Simulation summary

- lanthanum polyphosphate in C2221, no. 20: hybrid DFT (HSE06) calculated lowest direct bandgap 7.55 eV
- Sr2ScCrAsO3 in P4/nmm, no. 129: DFT (r2SCAN) ρ 4.92 g/cm^3, ΔE vs. competing phases -6 meV per atom, cohesive energy per atom 5.40 eV per atom, density of states at the Fermi energy 0.23 per eV per atom
- Rb3CdI5 in I4/mcm, no. 140: HSEsol calculated lowest direct bandgap 3.77 eV, calculated band gap with SOC 3.47 eV, ρ 4.27 g/cm^3, ΔE vs. competing phases 15 meV per atom
- AuCu3-type ScIn3 in Pm-3m, no. 221, (110) face: DFT (r2SCAN) vacuum work function 4.0 eV
- BaMg2O3 in Cmc21, no. 36: DFT (r2SCAN) ρ 4.29 g/cm^3, cohesive energy per atom 5.14 eV per atom
- Sc6Cu2O in P21/c, no. 14, (101) face: DFT (r2SCAN) specific surface energy 1.6 J/m2
- Rb3Y(BO3)2 in Pnnm, no. 58: DFT (r2SCAN) bulk elastic modulus 75 GPa
- MnCo5Al4 in R-3m, no. 166: DFT (r2SCAN) enthalpy of formation -0.5 eV per atom